Computed values

Crystal & Space group & System & Method & Remark & Result \\
\hline
α-quartz SiO$_{2}$(0001), geminal silanol density 9.7 nm⁻², loaded with 5.6 nm⁻² HCl & - & one impact of a neutral 25 eV Ar atom, incident along the normal, on a line that passes 1.41 Å from Cl 2.6 Å above the top and 1.92 Å from H 2.7 Å above the top, slab at 0 K, depths below the host's highest atom, negative above it & r2SCAN molecular dynamics & one trajectory, not a mean & instantaneous penetration depth of the projectile at 1.2 fs -6.02 Å; instantaneous penetration depth of the projectile at 7.1 fs -5.37 Å; instantaneous penetration depth of the projectile at 13 fs -4.72 Å; instantaneous penetration depth of the projectile at 19 fs -4.09 Å; instantaneous penetration depth of the projectile at 24.1 fs -3.62 Å; instantaneous penetration depth of the projectile at 26.7 fs -3.39 Å \\
the product complex of the gas-phase protolysis MoH2Cl2 + H2 → MoH3Cl + HCl & - & triplet & ωB97X-D3(BJ) & - & ΔS with respect to the free reactants at 298 K and 1 bar -105.5 J/(mol K); sum of Hirshfeld atomic charges Σq over the fragment from reactant 1 -0.03 e; integrated spin density on the atoms of reactant 1 1.98 \\
bare Co(0001) & - & band of the antisymmetric Mo-Cl stretch of Cl bonded to Co and Mo (one mode per cell) at the reacting site after the step MoOCl4 → MoOCl3* + Cl*, 0.8 nm² cell & DFT (PBEsol) & not checked against measurements; the product may have lower forms & per-cell infrared absorption intensity for light polarized normal to the surface 0.0 km/mol \\
single Au atom adsorbed on Mg(0001) & - & - & r2SCAN+rVV10 & this method missed its lab check on metal adatoms & adatom adsorption energy E$_{ads}$ (gas-phase atom as zero, negative if bound) -3.706 eV \\
the reaction CH3OH* → CH2OH* + H* on Ir(111) precovered with 2.9 PF3 per nm² & - & 1.03 nm² cell & RPBE//rev-vdW-DF2 & - & activation energy (E$_{a}$) relative to the adsorbed reactant state 0.82 eV; reverse barrier referenced to the products adsorbed separately 0.81 eV; transition-state energy relative to that on the clean surface, both referenced to the gas phase 0.09 eV \\
an O vacancy in amorphous Ga-Zn oxide (Ga:Zn = 1:2) & - & Fermi level at the conduction band minimum, against ½O2 & DD-PBE0 & a learned potential made the glass; not checked against measurements & σ of the defect formation energy E^f over all sampled sites for q = +2 0.62 eV \\
bare m-HfO$_{2}$($\bar{1}$11) surface & - & Ti atom (in Cl3Ti; bonded to 3 Cl, and to 2 O of the surface) of the adsorbed product of the step TiCl3* → TiCl2* + Cl* (earlier: TiCl4 dissociates at its bond to Cl), coverage 0.76 per nm² & r2SCAN on r2SCAN+rVV10 geometries & the product may have lower forms; less sure, as electrons probably drifted into a level that the hole pulls down & Ti Bader charge (core-hole state, incl. hole charge) 1.87 e; extra electrons in the adsorbate's Bader volumes with the core hole relative to the ground state (overestimate of charge transfer) 0.70 \\
[Fe(C$_{2}$H$_{4}$NO$_{2}$)(OH)(H$_{2}$O)$_{3}$] in water & - & octahedral, quintet, ligand bound by 1 amine N and 1 carboxyl O; ligand, in any protonation state: glycinate & B3LYP-D4/C-PCM with 12 explicit outer waters & - & d$_{av}$(Fe–O_carboxyl) 2.138 Å; average Fe–N(amino) bond distance 2.219 Å; average Fe–O distance to the hydroxo ligands 2.020 Å; mean Fe–O(H2O) bond length 2.249 Å; number of hydrogen bonds accepted from the solute by outer-shell water molecules 7; count of accepted hydrogen bonds from outer-sphere water 6 \\
B in place of Ga paired with Sc in place of Ga at the 180° domain wall on (21-30) in wurtzite GaN & - & an IDB* with a kink every 2½ cells, whose step moves those kinks, charge 0, defect at (0.333, 0.667, 0) and (-0.667, -0.333, 0) of the non-polar parent's cell, one defect per 87 Å² of wall & r2SCAN+rVV10 & not checked against measurements & overall migration barrier of the domain wall past the defect in the easier direction 1.468 eV; highest overall energy barrier for domain-wall motion past the defect in the harder direction 1.468 eV; activation energy for motion of an equal area of pristine domain wall 1.138 eV \\
Ir_Si in NbSi$_{2}$(10$\bar{1}$2) (Si termination, depth 4.1 Å) & - & - & BEEF-vdW on rescaled rev-vdW-DF2 geometries & the same calculation in rev-vdW-DF2 missed its lab check on pure metals & substitutional energy of Ir at the Si site (μ_Ir and μ_Si from the pure solids) 1.46 eV \\
BN & F-43m & recoiling B atom, bonded to 4 N, 184-atom cell at 0 K, kicked about 3° off [111], 3° from pointing at a bonded neighbour, on a line that passes 0.1 Å from the N atom 1.6 Å ahead, one trajectory after a recoil of 39.1 eV & DFT (r2SCAN) & not checked against measurements & excess potential energy ΔE$_{pot}$ over the pristine lattice at the trajectory's highest-energy snapshot 29.54 eV \\
zircon-type ZrSiO$_{4}$ & - & interstitial He diffusion, path: the lowest for long-range travel along one line, charge 0 & DFT (r2SCAN) & not checked against measurements & diffusion barrier 0.05 eV; migration volume (positive if pressure raises the barrier) 0.2 Å^3; rate of change of the diffusion barrier with equibiaxial tensile strain in the (001) plane -10 meV/%; change in migration barrier per unit tensile strain, uniaxial stress along [100] -5 meV/% \\